Simulation summary

We ran HSE06 on Be (P63/mmc) (+5.4% shear strain between [0001] and [11-20]) and found that its DOS within ~0.2 eV of EF is 0.055 states/eV per atom.